Calculated properties

Crystal  Symmetry  Case  Functional  Remark  Result
zinc-blende SiGe  F-43m  Nb on Si's site, an ordered alloy, charge 0, spin 1/2, about D2d symmetry  r²SCAN on HSE06 geometries  -  sum of Ge atomic spin populations 0.05 electrons; sum of Nb atomic spin populations 0.85 electrons; sum of Si atomic spin populations 0.09 electrons
diamond cubic Si  Fd-3m  Te on Si's site next to Te on Si's site, charge 0, atom: Si with 3 Si at 2.33 to 2.34 Å and 1 Te at 2.58 Å, 2.6 Å from the defect  r²SCAN ΔSCF  such values missed their lab check; one k-point can split like atoms by about 0.3 eV; the frozen core may make Si's shifts 10 to 20% too large; less sure, as charge may have moved towards the hole  Si 2p BE shift vs. pristine crystal 0.45 eV; final-state contribution to the Si 2p core-level shift relative to the perfect crystal -0.23 eV
hydrogen-containing amorphous carbon (36 at.% H, cell formula C96H54)  -  reaction C=C + NH3 → C(NH2)-CH of one molecule with one C=C bond, at one 1.35 Å bond picked for a low transition state and for a low product, with the attacked C bonded to 1 H and 2 C, and the double bond's other C to 1 H and 2 C at angles of 118° and 126° to the bond  r²SCAN on r²SCAN+rVV10 geometries  not checked against measurements; the glass is a bond-switching model  energy of the molecular precursor state relative to the gas-phase molecule plus the empty glass -0.21 eV
amorphous Ga2O3  -  Ga atom (bonded to 5 O; 2.88 Å from the defect) at interstitial H (charge -1; as H on metal; nearest metals Ga at 1.6 Å, Ga at 1.9 Å, Ga at 2.9 Å, Ga at 3.0 Å and Ga at 3.4 Å)  r2SCAN  not checked against measurements; a learned potential made the glass; usually not the lowest form at this charge; includes a lasting rearrangement of the glass; without the cell's charged background, about 0.2 eV higher per unit of positive charge; with the core hole its sign may differ  Ga 1s XPS binding energy shift (initial-state approximation) referenced to the mean of all Ga sites in the defect-free film -0.55 eV; defect-induced initial-state shift in the Ga 1s binding energy of the same atom 0.09 eV